clean Ru(0001) surface, reaction AlMe2(OiPr) → AlMe(OiPr)* + Me* (AlMe2(OiPr) = isopropoxodimethylaluminium) at a full inhibitor layer of bis(dimethylamino)dimethylsilane (bound by SiMe2(NMe2)2 → SiC6H17N2* + ½ H2; 1.9 per nm²), lateral cell area: 1.57 nm² by optB88-vdW//r²SCAN+rVV10 (remark: not checked against measurements; from a constrained structure, not a true saddle; the inhibitors move aside, over an unknown barrier; the top may be a constrained point on the way into the layer) → apparent activation energy relative to the separated reactants -0.48 eV